Calculated properties

We ran DFT-r2SCAN on C2La2OS (space group Cm, No. 8) and found that its mean clamped-ion dielectric constant is 4.823 and its n_avg (long-wavelength limit, mean over directions) is 2.196.

We ran DFT-PBEsol on Mo4Nb3V (space group P4/mmm, No. 123) and found that its elastic modulus C33 is 412.0 GPa, its elastic modulus C44 is 56.37 GPa, its Voigt-Reuss-Hill Poisson ratio ν_VRH is 0.345, its longitudinal wave speed c_L in a polycrystal is 6.021 km/s, its transverse wave speed c_T in a polycrystalline solid is 2.927 km/s and its Θ_D (elastic) is 390.6 K.

We ran DFT-HSE06 on CMgN2 (space group R-3m, No. 166) ([11-20] axis strained by -2.4%, remaining dimensions unchanged) and found that its calculated minimum direct energy gap is 5.955 eV, its energy relative to the unstrained structure is 3.391 meV atom⁻¹ and its longitudinal stress in uniaxial tension (+) or compression (−) is -3.984 GPa.

When WC-type HfS is calculated with DFT-HSE06, the electronic DOS in a window of about ±0.2 eV centered on the Fermi energy is 0.048 states/eV per atom.